P4mm BaTiO3(110) on Fm-3m Mg2Si(110), fit 3 by r2SCAN+rVV10 with HSE06 band edges → valence offset (film less substrate) -3.22 eV, conduction offset (film less substrate) -0.473 eV